Task: estimate the DFT (PBEsol) result for monoclinic Cu$_2$TaW (Pm).
Answer: resistivity ρ at 300 K 17.6 micro-ohm cm

Task: estimate the DFT (PBEsol) result for trigonal Al$_3$CoCuNi (P3m1) (under biaxial strain of -0.8% in the (11$\bar{2}$0) plane).
Answer: resistivity ρ at 300 K 8.6 micro-ohm cm